Simulation summary

formula & symmetry & system & theory & remark & result \\
\hline
S2 Se1 Zn3 & Cmc2$_{1}$ & In$_{Zn}$ (site 3 of 3), In doping level: 8.33% & CAM-B3LYP & doubtful & net spin moment of the cell 0.000 μB; largest spin moment on one atom 0.000 μB \\
Mg5Sc6Al & Cmmm & Sn substituting for Mg (next to 6 Mg and 8 Sc), 1 in 15 & TM & - & density of states within about 0.4 eV of the Fermi level 0.890 states/eV per atom \\
SiSbSe3 & R-3 & - & r²SCAN+D3(BJ)-ATM+SOC & - & hole mass (harmonic mean over directions) 0.564 m_e \\
Ga6 In3 Mg6 Tl1 & C2 & - & DFT-PBEsol & - & volume 20.5 Å³ per atom \\
Sc3NiGa3Ge2 & P-62m & - & HSEsol & - & theoretical band gap 0.00 eV \\
Sn3Ge4Si5 & Pm & neutral Ge-on-Si antisite (site 3 of 5), 24-atom cell, from the pure elements & DFT-PBEsol & - & formation energy -0.07 eV \\
monoclinic MgWO$_{4}$ & - & Rh$_{Mg}$, 1-in-4 replacement & r²SCAN+rVV10 & - & net spin moment of the cell 1 μB; largest spin moment on one atom 0.560 μB \\
FeCo3 & P-3m1 & - & DFT-PBEsol & - & density of states within about 0.2 eV of the Fermi level 1.101 states/eV per atom; spin polarisation near the Fermi level -20.74 %; shear modulus (Hill average) 134.6 GPa; Young's modulus (Hill average) 342.8 GPa; elastic constant C11 447.7 GPa; elastic constant C12 186.6 GPa \\
LuB2C2 & P4/mbm & - & SCAN & doubtful: it includes the strain energy of another functional's geometry & formation energy -0.51 eV per atom \\
Ca3 Co1 O6 Sc1 & R$\bar{3}$c & Ni$_{Co}$, 1-in-4 replacement & DFT-PBEsol & - & net spin moment of the cell 1 μB; largest spin moment on one atom 0.739 μB \\
Ba1 In3 Sr2 & P4/mmm & (110) surface, 8.6 Å thin film & PET-OMat-S (machine-learned potential) & - & surface energy 0.42 J/m² \\
As1 Ga3 P1 Sb1 & Pmn2$_{1}$ & neutral As$_{Ga}$ (next to 1 P and 3 Sb), 24-site supercell & vdW-DF2 & - & theoretical gap between filled and empty levels 0.000 eV \\